formula, space group, method, remark, result
AlTeBr, Pnma, r²SCAN+D4, -, ΔE for Br(s) release 1.69 eV/atom; first-step mass loss due to Br release 22.7 %
TaTe₂Br₆, "P1̄, #2", r²SCAN+rVV10, the crystal is unstable, ΔE for Br(s) release 0.45 eV/atom
vacancy-ordered double perovskite Rb2SnBr6, Fm-3m, r²SCAN+rVV10, -, ΔE for Br(s) release 0.98 eV/atom; first-step mass loss due to Br release 20.8 %
Mg2ZrBr6, P21/m, r²SCAN+rVV10, -, ΔE for Br(s) release 2.14 eV/atom; first-step mass loss due to Br release 12.9 %
K₂TeBr₆, "P4/mnc, #128", r²SCAN+rVV10, -, ΔE for Br(s) release 0.60 eV/atom; first-step mass loss due to Br release 46.6 %
Tl₂TiBr₆, "P4/mnc, #128", r²SCAN+rVV10, -, ΔE for Br(s) release 1.36 eV/atom; first-step mass loss due to Br release 8.5 %
GaTeBr, Pnma, r²SCAN+D4, -, ΔE for Br(s) release 1.10 eV/atom; first-step mass loss due to Br release 19.2 %
LaTeBr, "P4/nmm, #129", r²SCAN+D4, the crystal is unstable, ΔE for Br(s) release 2.47 eV/atom